Simulation summary

At the rev-vdW-DF2 level, O-precovered Ru(0001) (3.9 O per nm²) with adsorbed CF (1.02 nm² cell) shows a net Bader charge on the adsorbate of -0.50 e, a work function change on adsorption of 0.26 eV and a highest harmonic wavenumber of the adsorbate of 1102 cm-1.